Computed values

At the HSE06 level, As substituting for Si complexed with a C vacancy in 4H-SiC in P6<sub>3</sub>mc, no. 186 (4H polytype, charge +2, spin 1/2, on the hexagonal site of C and the hexagonal site of Si, about C3v symmetry, nucleus: C with 4 Si at 1.88 to 1.89 Å, 4.78 Å from the atom with the most spin, mean of 3 alike) shows an isotropic ¹³C hyperfine coupling a of 5.99 MHz, an axial ¹³C hyperfine coupling b (A∥ = a + 2b) of 1.10 MHz, a net spin on the atom (in its Voronoi cell) of 0.010 electrons, a net s spin on the atom (in its PAW sphere) of 0.001 electrons and a net p spin on the atom (in its PAW sphere) of 0.005 electrons.
According to PBEsol on HSE06 geometries, a substitutional Mg dopant in cubic diamond (C) (charge 0, spin 1, about C3v symmetry, nucleus: C with 3 C at 1.48 to 1.49 Å and 1 Mg at 1.86 Å, with the most spin, mean of 3 alike) (remark: not a gapped ground state in this method) has an isotropic ¹³C hyperfine coupling a of 14.9 MHz, an axial ¹³C hyperfine coupling b (A∥ = a + 2b) of 19.8 MHz and a net spin on the atom (in its Voronoi cell) of 0.322 electrons.